Calculated properties

BaPb4TeS4 (Imm2, orthorhombic); GGA-PBEsol; harmonic mean of the directional hole effective masses: 0.136 m_0
AgBSe2 (P-1), sheet, 1 layer; r2SCAN+D3(BJ); harmonic mean of the directional hole effective masses: 1.896 m_0
PbAt2 (P6_3mc, hexagonal), two-dimensional structure, 4-layer; r2SCAN+rVV10 (remark: doubtful); harmonic mean of the directional hole effective masses: 4.667 m_0
Cs4Te3Se3 (P1); r²SCAN; harmonic mean of the directional hole effective masses: 1.661 m_0; energy of mixing ΔE_mix (reference states: Cs2Te3 and Cs2Se3, both in space group Cmc21): -34.76 meV atom⁻¹
Rb4Au2O (C2/m, monoclinic); GGA-PBEsol (remark: doubtful); harmonic mean of the directional hole effective masses: 6.267 m_0
YClBr2 (C2/m, monoclinic); r2SCAN+D3(BJ); harmonic mean of the directional hole effective masses: 1.481 m_0; Hill shear modulus: 5.72 GPa; Young's modulus (Voigt–Reuss–Hill average): 14.64 GPa; ν (Hill average): 0.281
InBi3SSeTe4 (Cm); r2SCAN+D3(BJ) (remark: doubtful); harmonic mean of the directional hole effective masses: 0.301 m_0
Mg2Zn3SSe4 (Cm); r2SCAN+SOC; harmonic mean of the directional hole effective masses: 0.423 m_0